compound & symmetry & system & theory & remark & result & experiment \\
\hline
Au4As4Se3S & P1, #1 & - & rev-vdW-DF2 & - & calculated band gap 0.15 eV & - \\
Ti13Ni2 & P-1, #2 & (010) slab, 12.8 Å thin film & EAM (force field) & - & surface energy 1.66 J/m² & - \\
TiCo2NiSi2 & Pmn2_1, #31 & - & r²SCAN & - & lattice constant a 3.612 Å; lattice constant b 5.813 Å; lattice constant c 6.780 Å; density 6.547 g/cm³; mean distance to the nearest neighbour 2.314 Å; shortest distance between two atoms 2.200 Å & - \\
MoSi2-type Au2Al & - & Zn_Al, 1 of 16 replaced & HSE & - & density of states within about 0.4 eV of the Fermi level 0.217 states/eV per atom & - \\
Ta2V2GaGe & C2/m & - & HSE & - & calculated band gap 0.00 eV & - \\
SrCu4Sn & F-43m, #216 & Mn_Cu, 1 of 16 replaced & SCAN+rVV10 & doubtful: the moment doesn't fit the electron count, so bands are partly filled on this k-mesh & net spin moment of the cell 4.292 μB; largest spin moment on one atom 3.913 μB & - \\
2H-NbTe2 & - & - & mBEEF & - & density of states within about 0.4 eV of the Fermi level 0.743 states/eV per atom & - \\
Cu2InSb & Pmc21 & - & r²SCAN & doubtful: it relaxed to a cell whose proportions differ from the given one's by over 8% & bulk modulus 62 GPa & - \\
Nb2CSb & R-3m, #166 & (11-20) slab, 6.5 Å thin film & r²SCAN & - & density of states within about 0.2 eV of the Fermi level 0.751 states/eV per atom & - \\
V2Se3 & P-1, #2 & (010) slab, 13.2 Å thin film & PET-OMat-S (machine-learned potential) & not the ground state & surface energy 0.43 J/m² & - \\
Ag3Ga2AlS6 & I-4, #82 & - & SOGGA & - & calculated band gap 1.27 eV & - \\
In2B2PAs3 & Cm, #8 & Vac_B⁰ (site 1 of 2), 32-atom cell, chemical potentials of the pure elements & vdW-DF3-opt1 & doubtful: it includes the strain energy of another functional's geometry & defect formation energy -1.28 eV & - \\
La2RhPtP2 & P3m1, #156 & - & LDA & - & density of states within about 0.4 eV of the Fermi level 0.483 states/eV per atom & - \\
InAlN2 & Cm, #8 & B_Al (site 2 of 3), 1 of 8 replaced & DD-r²SCANH & - & calculated widest gap near the Fermi level 2.735 eV; calculated gap between filled and empty levels 2.735 eV & Al0.5In0.5N (alloy, wurtzite, P63mc): optical gap 2.56 eV (film, sputtered on sapphire, degenerate n-type 10^20-10^21 cm-3, Burstein-Moss shifted) \\
AlIn2GaP3Sb & Pm & - & GGA-PBEsol & - & volume 24.8 Å³ per atom & - \\
V2CS2 & R-3m & Se substituting for S, 1 in 14 & vdW-DF3-opt1 & doubtful: it includes the strain energy of another functional's geometry & substitution energy 0.48 eV & - \\
MgVRu2 & P4/mmm, #123 & Va_Ru⁰, 32 atoms per supercell & r²SCAN & - & density of states within about 0.4 eV of the Fermi level 0.672 states/eV per atom & - \\
Hf3Ge2 & P4/mbm, #127 & Mg_Ge, 1 of 12 replaced & HSE & - & substitution energy 3.01 eV & - \\
Rh2Ni3 & R-3m, #166 & (0001) slab, 10.3 Å thin film & PET-OMat-S (machine-learned potential) & - & surface energy 2.06 J/m² & - \\
A15 IrNb3 & - & iridium-site bismuth, 1 out of 8 & optB86b-vdW & doubtful: it includes the strain energy of another functional's geometry & substitution energy 2.53 eV & - \\
Al6AsSb5 & Cm, #8 & Te_Sb (site 4 of 5), 1 of 30 replaced & r²SCAN & doubtful & substitution energy 0.54 eV & - \\
rock-salt SnSe & Fm-3m, #225 & Tl_Sn, 1 of 16 replaced & r²SCAN & - & lattice constant a 6.022 Å; mean distance from the doped site to its 6 nearest neighbours 3.107 Å; change in volume per atom 0.000 % & - \\
TmMnO3 & Pnma, #62 & - & r²SCAN & - & calculated band gap 0.00 eV & - \\
MnAsS4 & - & Sn_As in a sheet, 1 of 6 replaced & HSE & - & density of states within about 0.4 eV of the Fermi level 0.148 states/eV per atom; spin polarisation near the Fermi level -0.53 %; net spin moment of the cell 14.19 μB; largest spin moment on one atom 3.257 μB & - \\